formula  symmetry  system  theory  remark  result
amorphous Ga-Zn oxide (Ga:Zn = 2:1)  -  O atom (neighbours Zn at 1.95 Å (which has 4 O), Ga at 2.02 Å (4 O), Zn at 2.05 Å (4 O), Zn at 2.12 Å (4 O); 3.97 Å from the defect) at an O vacancy (charge +2; the missing O was bonded to 3 Ga; nearest metals Ga at 2.5 Å, Ga at 3.3 Å, Zn at 3.3 Å, Zn at 3.4 Å and Ga at 3.5 Å), 1 eV broadening, energy scale calibrated to ZnO's measured peak  r²SCAN with half a core hole  not checked against measurements; a learned potential made the glass; includes a lasting rearrangement of the glass  O K-edge absorption intensity at the top of peak 1 of 2 (as a cross section) 1.69 Mb; absolute height of the 2nd of 2 peaks in the oxygen K-edge absorption spectrum 0.69 Mb
Cl diffusion along the coincidence interface of Rh(111) with two sheets of graphene  -  surface cell ratio 13:16, relative rotation 13.9°, residual graphene strain -1.6% / -1.6%  RPBE+D4  the same calculation in r2SCAN missed its lab check; an idealized interface; its electronic state is unsure; its dispersion energy is unsure  Cl–V pair migration energy along [-101] (Rh sites) 1.44 eV; Cl–V pair migration energy along [1-21] (Rh sites) 1.44 eV; Cl interstitial/interstitialcy migration energy, [-101] direction 0.74 eV; Cl interstitial/interstitialcy migration energy, [1-21] direction 0.74 eV
As-doped CdTe (F-43m, 2.3×10²⁰ cm⁻³, 1.56% of Te sites substituted)  -  periodically repeated neutral impurity, at the pure host's r2SCAN+rVV10 lattice constants, SOC not included  LAK on r²SCAN geometries  the same calculation in HSE06 missed its lab check  computed bandgap shift upon doping, measured between the host-like band edges -0.044 eV
orthorhombic Hf0.5Zr0.5O2 capacitor with TiN(111) electrodes and an excess of 5.6 oxygen atoms per nm²  -  N atom (bonded to 5 Ti at 1.98 to 2.12 Å; 2.2 Å from the defect's centre; 1.0 Å into the electrode from the electrode's outer plane that the polarization points towards) at a Ti vacancy (2.3 Å into the electrode from the electrode's outer plane that the polarization points towards) in a stack  r2SCAN meta-GGA  one small model of the interface; the oxide has a head-to-head domain wall  Bader charge on N in the ground state -1.74 e
Al1 N1  P6_3mc, No. 186  Al-site Cr at an a-type TED, Burgers vector 1/3⟨11-20⟩, line along [0001], glide plane (1-100), core structure: 4 ring, one defect per 10.0 Å of line  r2SCAN meta-GGA  -  dNN(Cr), bulk, q = 0 1.96 angstrom; Lowdin charge of Cr, bulk defect in charge state 0 1.32 e; Hirshfeld magnetic moment of Cr in the bulk in charge state 0 2.60 μB; V_rel in bulk (charge state 0) 2.9 Å³
zinc-blende GaP  F-43m  Si on Ga's site next to a vacancy of P, charge +1, spin 1/2, about Cs symmetry, nucleus: P with 1 Si at 2.29 Å and 3 Ga at 2.39 Å, 2.29 Å from the atom with the most spin  HSE06 hybrid DFT  this charge is never the stable one  integrated spin magnetization in the atom's Voronoi volume 0.039 electrons; spin-up minus spin-down s occupation in the atom's PAW sphere 0.003 electrons; p-orbital spin population in the atom's PAW sphere 0.017 electrons; d-projected spin magnetization within the atom's PAW sphere 0.003 electrons
reaction of gaseous SiH(N(CH3)2)3 with SiH2Cl2 to give SiHCl(N(CH3)2)2 and SiH2ClN(CH3)2  -  -  ωB97X-D3(BJ)  -  change in entropy from reactants to products at 298 K and 1 bar 19.4 J/(mol K); ZPE correction to ΔH_rxn 2.5 kJ/mol
SnF4(001)  -  reaction Sn* + 4 F* + 2 THF(g) → Sn vacancy + SnF4(THF)2(g) at a top Sn atom (originally bonded to 6 F), 1.65 nm² supercell  r²SCAN+rVV10  not checked against measurements  ΔE_overall per atom removed 2.30 eV